{"compound": "gas-phase reaction ReCp(CO)2(PEt3) → ReCp(CO)(PEt3) + CO", "method": "CCSD(T)//PBE0-D3(BJ)", "remark": "not checked against measurements", "bond dissociation enthalpy at 298 K [kJ mol⁻¹]": 281.5}
{"compound": "reactant complex of the gas-phase ligand exchange MoH2Cp2 + Al(CH3)3 → MoH(CH3)Cp2 + AlH(CH3)2", "system": "calculated as a singlet", "method": "ωB97X-D3(BJ)", "entropy minus the summed entropies of the isolated reactants, all at 1 bar and 298 K [J/(mol K)]": -185.6, "length of the additional Mo-Al bond between the two reactants [Å]": 3.05, "Mayer bond order (MBO) of the additional Mo–Al bond linking the reactants": 0.31, "Hirshfeld charge of the first reactant fragment [e]": 0.37}
{"compound": "Ti at the Cu/β-Si3N4 coincidence phase boundary, (111) plane of Cu against (0001) plane of β-Si3N4", "system": "A = 0.50 nm² per solute, coincidence lattice of 9:1 surface meshes, azimuthal rotation 0°, Si3N4 strained by -0.3% and -0.3%", "method": "PBEsol", "remark": "the same calculation in r2SCAN missed its lab check; an idealized interface, with no sites tried inside the Si3N4; the conductor would break within itself first; the fracture surfaces are metastable; includes a transfer of charge that parted faces wouldn't have", "ΔW_sep per solute atom (Rice-Wang), solute on the Si3N4 fracture surface, negative for embrittlement [eV]": -0.93}
{"compound": "Cl substituting for Ni at the metastable form of the coincidence interface of Si-terminated NiSi2(111) with N-terminated TiN(111)", "system": "A = 0.88 nm² per solute, coincidence lattice of 7:12 surface meshes, azimuthal rotation 10.9°, TiN strained by -2.8% and -2.8%", "method": "r2SCAN", "remark": "not checked against measurements; an idealized interface, with no sites tried inside the TiN; the clean interface may be only metastable; the fracture surfaces are metastable; a lower, rearranged form isn't counted; the conductor would break within itself first", "free-surface segregation energy (substitutional, bulk NiSi2 reference, solute on the NiSi2 fracture face, negative = binding) [eV]": -5.47}
{"compound": "clean a-HfO2 surface", "system": "reaction HfCl4 → HfCl3* + Cl* at a full inhibitor layer of (dimethylamino)trimethylsilane (bound by SiMe3(NMe2) → SiC3H9* + C2H6N*; 0.8 per nm²), 1.19 nm² of surface per supercell", "method": "rev-vdW-DF2//r²SCAN+rVV10", "remark": "not checked against measurements; from a constrained structure, not a true saddle; one patch of a glass that a learned potential made", "transition-state energy relative to the separated reactants [eV]": -2.54, "reaction barrier from the adsorbed state [eV]": 0.07, "ETS(inhibited) − ETS(uninhibited), each at its best site [eV]": 0.60}
{"compound": "Au2Ba", "space_group": "P6/mmm, hexagonal", "system": "r²SCAN geometry", "method": "HSE06", "a-axis ρ₀λ figure of merit in the constant-mean-free-path approximation [×10⁻¹⁶ Ω m²]": 20.1, "(ρ₀λ)_c, constant mean free path [×10⁻¹⁶ Ω m²]": 36.6, "resistivity × mean free path (constant MFP, based on direction-averaged conductivity) [×10⁻¹⁶ Ω m²]": 23.7}
{"compound": "Si(100)-(2×1)-H phase with all dimers doubly occupied as H–Si–Si–H", "system": "band of the Si-H stretch of SiH bonded to three Si (3 modes per cell) at the reacting site before the step Si-H* + Hf(NEtMe)4 → Si-Hf(NEtMe)3* + HNEtMe, computational cell 1.2 nm² in area", "method": "PBEsol", "remark": "not checked against measurements; rough, from few k-points", "infrared band strength per cell, summed over the two in-plane axes [km/mol]": 56}
{"compound": "bare W(110)", "system": "reaction [C3H9O3Si]* + HfCp(NMe2)3 → NMe2* + [C3H9O3Si]Hf(C5H5)(NMe2)2* (HfCp(NMe2)3 = (cyclopentadienyl)tris(dimethylamido)hafnium) at a full inhibitor layer of trimethoxy(phenyl)silane (bound by SiPh(OMe)3 → SiC9H13O3* + ½ H2; 1.3 per nm²), 1.48 nm² cell, gas at 10 Pa", "method": "transition-state theory on rev-vdW-DF2//r²SCAN+rVV10", "remark": "not checked against measurements; a product has no bond to the surface, and might desorb; other bonds change too; with estimated vibrations", "log10 of the net turnover frequency in s⁻¹ at 150 °C, neglecting competing reactions": -24.5, "log10 of the net turnover frequency in s⁻¹ at 250 °C, neglecting competing reactions": -21.2, "log10 of the net turnover frequency in s⁻¹ at 350 °C, neglecting competing reactions": -18.9}
{"compound": "substitutional vanadium (V_W) in free-standing ML 2H-WSe2 at 2% tensile biaxial strain", "method": "HSE06", "stable charge state at midgap Fermi level [e]": -1, "upper end of the range of stable charges [e]": 0.00, "lowest accessible stable charge state q [e]": -1}
{"compound": "polar orthorhombic (Pca21) ZrO2 with Ce on 6.25% of the cation sites", "system": "(111)-oriented film at +3% epitaxial strain, biaxial, one Zr30Ce2O64 special quasirandom structure, uniform switching through the t-phase", "method": "PBEsol", "remark": "not checked against measurements; the tetragonal structure is distorted", "total energy change on polarization reversal with the dopant configuration frozen [meV per formula unit]": -5.6, "half of the polarisation reversal 2P_s along the c-axis [μC/cm²]": 39.8}
{"compound": "Br occupying a single Si vacancy 0.6 Å below the δ-Ni2Si(100) surface with Ni termination", "system": "cell edges b₀ < a₀ < c₀, Br sits off the site in the optimized structure", "method": "r²SCAN+rVV10 on rescaled rev-vdW-DF2 geometries", "remark": "the same calculation in rev-vdW-DF2 missed its lab check on pure metals; the clean slab may be magnetic", "reaction energy for substituting Br for Si, consuming HBr(g) and yielding ½ H2(g) and Si(s) [eV]": 0.14}
{"compound": "yttrium- and cerium-doped Pca2_1 Hf0.5Zr0.5O2 with the two dopants on 6.25% and 3.12% of the cation sites respectively and 1.56% of the O sites vacant for charge compensation", "system": "stress-free, one Zr15Hf14Y2CeO63 SQS, homogeneous ferroelectric reversal along the tetragonal-mediated path", "method": "r²SCAN+rVV10", "remark": "this method missed its lab check; real films switch at far lower fields", "Ec,int from the path's maximum slope, forward direction [MV/cm]": 10.1, "ideal coercive field from the steepest point of the switching energy profile, backward [MV/cm]": 7.0}
{"compound": "Al-for-Ru substitution in amorphous Ru50Ti50", "system": "unweighted average over sites", "method": "PBEsol on r²SCAN geometries", "remark": "the same calculation in r2SCAN missed its lab check; a learned potential made the glass; sites were chosen for an easy hop of the host's atom", "activation energy of the vacancy hop relative to that of Ru itself (difference in barriers minus vacancy binding) [eV]": -0.16}
{"compound": "isolated system of one neutral zinc atom and one neutral hafnium atom", "system": "zero of energy at infinitely separated atoms, lowest electronic state obtained", "method": "scalar-relativistic PBE0", "remark": "not checked against measurements", "interatomic potential at 0.8 Å [eV]": 423.8, "interatomic potential at 0.9 Å [eV]": 252.7}
{"compound": "LaSn2", "space_group": "Cmmm, orthorhombic", "system": "after r2SCAN structural relaxation, unit cell with a < c < b", "method": "HSE06 + Boltzmann transport with a constant relaxation time", "remark": "the same calculation in r2SCAN missed its lab check on Hall coefficients for a constant mean free path", "ordinary RH (B ∥ a, B → 0, 295 K) [×10⁻¹⁰ m³/C]": 5.93, "ordinary RH (B ∥ b, B → 0, 295 K) [×10⁻¹⁰ m³/C]": -4.79, "RH (ordinary, B → 0, B ∥ c, T = 295 K, negative if electron-like) [×10⁻¹⁰ m³/C]": 2.50, "ordinary Hall effect (OHE) coefficient averaged over orientations at 295 K (weak field, negative for electrons) [×10⁻¹⁰ m³/C]": 1.21}
{"compound": "bare Cu(111)", "system": "tetrakis(dimethylamido)hafnium adsorbed on a full inhibitor layer of (dimethylamino)dimethyl(octyl)silane (bound by SiMe2(nOct)(NMe2) → SiC12H28N* + ½ H2; 1.3 per nm²), less one molecule per cell,, 1.48 nm² cell", "method": "transition-state theory on optB88-vdW//r²SCAN+rVV10", "remark": "not checked against measurements; with estimated vibrations", "Arrhenius activation energy for molecular desorption (250 °C) [eV]": 1.51, "lg(k_des/s⁻¹), molecular desorption, T = 150 °C": 4.3, "lg(k_des/s⁻¹), molecular desorption, T = 250 °C": 7.8, "lg(k_des/s⁻¹), molecular desorption, T = 350 °C": 10.1}
{"compound": "clean amorphous InGaZnO4", "system": "C atom (in C4H10Ga; bonded to 3 H and C; one of 2 alike) of reacted GaEt3 (split into C4H10Ga (on O) and C2H5 (on Ga)), adsorbed at an areal density of 0.86/nm²", "method": "r²SCAN ΔSCF on r²SCAN+rVV10 geometries", "remark": "not checked against measurements; one small patch, and a learned potential made the glass; other products may be lower", "ΔEB(C 1s) relative to C bound to 3 H and C in the free Ga(C2H5)3 molecule [eV]": -0.45, "initial-state part of the C 1s shift (relative to C bonded to 3 H and C in gaseous GaEt3) [eV]": 0.67, "final-state (screening) part of the C 1s shift (relative to C bonded to 3 H and C in gaseous GaEt3) [eV]": -1.12}
{"compound": "N-for-O substitution in amorphous In-Zn oxide with 5 In to every 1 Zn", "system": "at an O site with original In–O bond lengths of 2.04, 2.07 and 2.11 Å", "method": "HSE06 (relaxed in HSE06)", "remark": "a learned potential made the glass; not checked against measurements, and a related check on crystals missed; the RPA puts such levels lower in energy; one site in one model", "trap depth Ec − Et (+/-) [eV]": -0.08}
{"compound": "a-SiO2 slab with 4.1 surface OH per nm²", "system": "reaction O-[C3H9Si]* + Hf(MeCp)2Me2 → O-Hf(MeCp)2Me* + [C3H9Si]Me (Hf(MeCp)2Me2 = dimethylbis(methylcyclopentadienyl)hafnium) at a full inhibitor layer of (dimethylamino)trimethylsilane (bound by SiMe3(NMe2) + H* → SiC3H9* + C2H7N; 2.8 per nm²), less one molecule per cell,, 1.45 nm² surface unit cell, gas-phase pressure of 10 Pa", "method": "transition-state theory on HSE06-D3(BJ)//r²SCAN+rVV10", "remark": "not checked against measurements; a higher saddle may lie on the way; from a constrained structure, not a true saddle; one patch of a glass that a learned potential made; the slab has a lower form; with estimated vibrations", "log10 of the net turnover frequency in s⁻¹ at 150 °C, neglecting competing reactions": -33.7, "log10 of the net turnover frequency in s⁻¹ at 250 °C, neglecting competing reactions": -27.7, "log10 of the net turnover frequency in s⁻¹ at 350 °C, neglecting competing reactions": -23.6}
{"compound": "180° ferroelectric domain wall lying in the (31-40) plane of wurtzite BN", "system": "IDB*-type boundary kinked every 3½ cells, advancing by displacement of its kinks, biaxially strained by +4% in the plane normal to the polar axis", "method": "HSE06 on r²SCAN+rVV10 geometries", "remark": "not checked against measurements", "γDW [mJ/m²]": 751, "DW migration barrier (whole wall, one step) [mJ/m²]": 460.6}
{"compound": "gas-phase dissociative electron attachment e⁻ + SeH(OtBu) → Se(OtBu)⁻ + H", "method": "ωB97M-V//ωB97X-D3(BJ)", "remark": "not checked against measurements", "thermochemical onset at 0 K [eV]": 1.12}
{"compound": "Al7InN8", "space_group": "Cm, monoclinic", "system": "P interstitial, atomically ordered alloy", "method": "r2SCAN", "remark": "the guest may have taken a host atom's site", "nearest-neighbor P-N distance (charge state +5) [Å]": 1.66}
{"compound": "reaction Ti(N(CH3)2)4(g) + 1/2 [AlCl3]2(g) + 3/2 H2(g) → TiAl(s) + 2 HN(CH3)2(g) + 2 CH3NCH2(g) + 3 HCl(g)", "method": "r²SCAN+rVV10//rev-vdW-DF2", "remark": "this method missed its lab check, putting depositions too far uphill", "reaction energy without zero-point or thermal corrections [eV]": 7.45, "free energy of reaction, ΔGr, at 200 °C and a partial pressure of 1 bar for each gas [eV]": 4.46, "free energy of reaction, ΔGr, at 300 °C and a partial pressure of 1 bar for each gas [eV]": 3.87, "free energy of reaction, ΔGr, at 400 °C and a partial pressure of 1 bar for each gas [eV]": 3.28}
{"compound": "glassy Si4O5N2", "system": "reaction Si-O + H2O → Si-OH + H-O of one molecule with one Si-O bond, one representative site, d(Si–O) = 1.62 Å, ∠Si–O–Si = 128°, attacked Si bound to 4 O, leaving O to 2 Si", "method": "PBE0-D3(BJ) on r²SCAN+rVV10 geometries", "remark": "the same calculation in r2SCAN+rVV10 missed its lab check on reaction energies; a learned potential made the glass; other bonds change too", "reaction energy relative to the gas-phase molecule and the pristine glass (negative = exothermic) [eV]": 0.58}